DFT results

r2SCAN predicts that PdAuSn (No. 216) has an enthalpy of formation of -0.11 eV/atom.
HSE12s predicts that NaCl-type HgSe (at 1.5 GPa) has an average DOS within approximately ±0.2 eV of the Fermi level of 0.380 states/eV per atom and an average vF of 6.666 10⁵ m/s.
PBEsol predicts that La2YIn3S6 (No. 12) (+2.25% equibiaxial strain in (010), other strain components zero) has a hole effective mass (harmonic mean over directions) of 0.351 m₀, a strain energy of 8.163 meV per atom and an average in-plane normal stress (+ tensile, − compressive) of 2.162 GPa.
MACE-MPA-0 (machine-learned potential) gives CrAl3 (No. 139) (uniaxial ε_[001] = +2%, ε⊥ = 0) (remark: not the ground state) a strain energy of 2.918 meV per atom and a uniaxial stress (+ tensile, − compressive) of 3.156 GPa.
HISS predicts that Ca2SnPbAsP (No. 99) ((001)-plane biaxial strain: +2%) has a theoretical E_gap of 0.00 eV.
PET-OMat-S+D3(BJ) (machine-learned potential) predicts that MnC4N6 (No. 136) (remark: not the ground state; without LO-TO splitting) has a highest phonon wavenumber at q = 0 (without LO–TO splitting) of 2293 1/cm.
MACE-MPA-0 (machine-learned potential) gives Li3SbS3 (No. 148) ((0001)-plane biaxial strain: -2%) a volume of 20.1 Å³/atom.
PBEsol predicts that Mn2Hg2STe3 (No. 160) (remark: not the ground state) has an enthalpy of formation of -0.04 eV/atom.